Al₃Pt(100) in No. 62, 10.2 Å film
functional: DFT-r2SCAN
E_vac − EF: 4.3 eV

NiScSi₃(100) in No. 65, 7.6 Å film
functional: DFT-HSE06
E_vac − EF: 4.6 eV

Pt₃GeBi₅(101̄0) in No. 157, 17.1 Å film
functional: DFT-HSE06
E_vac − EF: 4.2 eV

SnLiS₂(101̄0) in No. 166, 6.5 Å film
functional: DFT-r2SCAN
E_vac − EF: 4.6 eV

rock-salt thorium nitride(001), 7.7 Å film
functional: DFT-r2SCAN
E_vac − EF: 2.2 eV
observed: ThN (Fm-3m): work function 3.1 eV

LaHfGe3 in P63/mmc, (11-20) surface, 9.6 Å film
functional: DFT-HSE06
E_vac − EF: 4.1 eV

Pt₃Nb₂(001) in No. 71, 21.2 Å film
functional: vdW-DF3-opt1
E_vac − EF: 5.5 eV

Al₄Pt₄Ba, (101)-oriented film, about 8 Å thick (on the ordered crystal's own axes), with Zn for the outermost Al
functional: DFT-PBEsol
E_vac − EF: 4.3 eV